DFT results

Formula; Case; Method; Remark; Result
OH-terminated SiO2(101) (α-cristobalite, single silanols, 4.9 OH nm⁻²); etch step (*O)3SiCl + Cl2(g) → (*O)2SiCl2 + *OCl (Cl2 breaking the Si-O back bond), 1.63 nm² cell; r2SCAN+rVV10; not checked against measurements; "ΔE_ads prior to reaction (< 0 when bound) -0.39 eV; energy of reaction (infinitely separated reactants to product) 1.98 eV; relative energy of the product at the best site found (separated reactants as zero) 1.89 eV"
pristine GaAs(001) c(4×4)β; reaction Zn(C2H5)2(g) → ZnC2H5* + C2H5* (dissociative adsorption) at the two atoms of one dimer (bare As and bare As), the dimer is the middle one of its block, 1.28 nm² cell; rev-vdW-DF2//r2SCAN+rVV10; not checked against measurements; adsorption energy of the reactant before it reacts (negative values mean binding) -0.51 eV
Cl-terminated Ge(111); "reaction SiH4(g) + Cl* → H* + SiH3Cl(g) (exchange with a surface group; the two bonds swap partners) at a surface Ge atom, 1.25 nm² cell"; HSE06-D3(BJ)//r2SCAN+rVV10 with a ωB97M-V cluster correction; not checked against measurements; "adsorption energy of the reactant before it reacts (negative values mean binding) -0.16 eV; overall reaction energy, from separated reactants to separated products -0.25 eV; energy of reaction from isolated reactants to adsorbed products, before any product desorbs -0.53 eV; desorption energy of the gaseous product 0.28 eV"
fluorinated monoclinic HfO2(-111), with 18.3 F per nm²; "ligand transfer F* + SiCl4 → Cl* + SiFCl3, which hands Cl to a top Hf atom (originally bonded to 5 F and 3 O; already with 2 Cl in place of as many F; already 2.8 Å from its original site), 1.31 nm² cell"; r2SCAN+rVV10; "not checked against measurements; the starting surface has a lower form; the surface is metastable, as it has a lower form"; "ΔE_ads before reaction (negative if bound) -0.61 eV; energy of reaction from the isolated reactants to the adsorbed products, without desorption -0.98 eV; reaction energy with the surface in its lowest-energy configuration found, separated reactants to separated products -0.36 eV"